Computed values

Crystal & Symmetry & Case & Theory & Remark & Substitutional energy [eV] \\
\hline
cubic double perovskite TaAlSr$_2$O$_6$ & - & H$_\text{O}$ center, 1 out of 24 & DFT-HSE06 & doubtful: it includes the strain energy of another functional's geometry & 6.1 \\
AlCuS$_2$ & P-4m2, no. 115 & Te$_\text{S}$ center, 1 out of 32 & DFT-r2SCAN & - & 1.6 \\
ordered GaTe$_{0.25}$Se$_{0.75}$ & Pmn2$_1$, no. 31 & Bi$_\text{Te}$ center, 1 out of 4 & r2SCAN+D3(BJ) & doubtful & 1.6 \\
ZnAuGe & F-43m, no. 216 & Ni$_\text{Zn}$ center, 1 out of 8 & DFT-r2SCAN & - & 0.8 \\